Simulation summary

crystal; space group; theory; defect-free depairing current density j_dp [MA/cm²]
Nb3Ir; Pm-3n, #223; derived from Eliashberg theory (on r2SCAN's linear response, with PBEsol's spin-orbit correction); 13.7
ZrW2; Fd-3m; derived from Eliashberg theory (on r2SCAN's linear response, with PBEsol's spin-orbit correction); 0.00
Hf5N4; R-3m, #166; derived from Eliashberg theory (on r2SCAN's linear response, with PBEsol's spin-orbit correction); 71
Hf2CN; R-3m, #166; derived from Eliashberg theory (on r2SCAN's linear response, with PBEsol's spin-orbit correction); 13.8
HfZrMo4; F-43m, #216; derived from Eliashberg theory (on r2SCAN's linear response, with PBEsol's spin-orbit correction); 0.00
Sc3SbTe2; Immm, #71; derived from Eliashberg theory (on r2SCAN's linear response, with PBEsol's spin-orbit correction); 1.11
ThWB4; Cmmm; derived from Eliashberg theory (on r2SCAN's linear response, with PBEsol's spin-orbit correction); 0.00